Simulation summary

1. Hg2Zn2SeTe3 [Pmm2]: N12 Debye temperature ΘD from the average sound velocity 175.8 K
2. Al2B2AsP3 [Pm]: HSE06 calculated bandgap 1.3 eV
3. MnLaSi3 [Fmm2]: r2SCAN average DOS within approximately ±0.4 eV of the Fermi level 0.635 states/eV per atom
4. Al2In2SbAs3 [Cm]: HSE06 calculated smallest direct gap 1.045 eV, mh* (harmonic average over directions) 0.165 m_e
5. BaSr3Ga4In4 [Pm]: PET-OMat-S (machine-learned potential) bulk elastic modulus 34 GPa
6. Sn4RuMn [I422]: r2SCAN volume per atom 20 Å³/atom
7. monocalcium aluminate (CaAl2O4) [P21/m], +1.6% (001) biaxial strain: r2SCAN lowest optical phonon frequency at Γ (imaginary shown as negative) 145.5 cm^-1
8. Ti4AsInN2 [P-6m2]: r2SCAN crystallographic density Dx 6.231 g cm⁻³, mean distance to the closest neighbouring atom 2.276 Å, a-axis lattice constant 3.141 Å, cell length c 12.76 Å, ⟨d⟩ from the As site to its 12 NNs 2.861 Å
9. cesium bismuth bromide (Cs3Bi2Br9) [P-3m1], -3% (0001) biaxial strain: HSE06 (0001) out-of-plane strain 2.311 %
10. NbTiSi4 [F222]: HSE06 volume per atom 14 Å³/atom
11. KScTe2 [R-3m]: PBEsol volume per atom 31 Å³/atom
12. PtTiSTe3 [Pm]: rVV10 (remark: without LO-TO splitting) ω_max(Γ) 316 cm^-1
13. La3CoSn [Pm-3m]: HISS+SOC Poisson's ratio νH in the Hill approximation 0.281, polycrystalline longitudinal elastic wave velocity vl 3.665 km/s, transverse wave speed cT in a polycrystalline solid 2.021 km/s, Debye temperature ΘD from the average sound velocity 217.2 K
14. CdHgZn2Se4 [Amm2]: PBEsol bulk elastic modulus 58 GPa
15. MgHgO2 [R-3m]: PBEsol mh* (harmonic average over directions) 1.297 m_e, G_VRH 29.36 GPa, isotropic Young's modulus in the Voigt–Reuss–Hill (VRH) scheme 80.45 GPa, c11 144.0 GPa, c12 48.33 GPa
16. Rb2NaTcO4 [I-4]: revPBE0 calculated bandgap 2.7 eV
17. MoNb2O8 [P1], +1.6% (001) biaxial strain: HSE06 calculated bandgap 3.5 eV
18. Ga7As6Bi [I-4m2]: HSE06 calculated smallest direct gap 0.469 eV
19. CaSc2ZrO6 [R-3]: SevenNet-0 (machine-learned potential) G_VRH 51.52 GPa, isotropic Young's modulus in the Voigt–Reuss–Hill (VRH) scheme 130.1 GPa, c11 246.4 GPa, c12 91.47 GPa, c13 35.43 GPa, c33 103.4 GPa
20. ZnSnP2 [P-4m2], -1% biaxial strain in the (001) plane: r2SCAN a-axis lattice constant 3.962 Å, cell length c 5.686 Å, crystallographic density Dx 4.577 g cm⁻³, mean distance to the closest neighbouring atom 2.404 Å, minimum first-shell distance around P 2.367 Å, longest P–X distance (X = first-shell neighbor) 2.514 Å [experiment: unstrained ZnSnP2 (chalcopyrite, I-42d): density 4.527 g/cm³ (X-ray)]
21. HfPt2Se5Te [P3m1]: rVV10 c33 34.58 GPa, c44 16.48 GPa, Poisson's ratio νH in the Hill approximation 0.257
22. Al4SeS3 [Cm]: rVV10 (remark: without LO-TO splitting) ω_max(Γ) 469 cm^-1
23. PbTlYI6 [P312]: PET-OMat-S (machine-learned potential) formation energy -1.1 eV/atom
24. In4Cu2Fe [I4/mmm]: PET-OMat-S (machine-learned potential) (remark: not the ground state; without LO-TO splitting) ω_max(Γ) 202 cm^-1
25. Sn2AlAg3Sr6 [C2]: MACE-MPA-0 (machine-learned potential) formation energy -0.4 eV/atom
26. AlGaBP3 [C2221]: LDA calculated bandgap 1.1 eV
27. half-Heusler titanium cobalt antimonide, +2.4% biaxial strain parallel to (001), zero out-of-plane strain: r2SCAN energy relative to the unstrained structure 20.88 meV per atom, half-trace of the in-plane stress tensor (compression negative) 7.942 GPa
28. FeCaSrBaO5 [Imm2], pressurized to 4 GPa: PBEsol longest Ba–X distance (X = first-shell neighbor) 2.856 Å, relative volume change -3.067 %
29. Pt2Ge2TeS [P21], pressurized to 10 GPa: r2SCAN volume per atom 18 Å³/atom
30. NiCu2Al3 [Imma]: r2SCAN volume per atom 14 Å³/atom
31. Cu2AgCl4 [I-4]: PET-OMat-S (machine-learned potential) bulk elastic modulus 13 GPa
32. Al2Li2SeS3 [C2]: optB88-vdW formation energy -1.5 eV/atom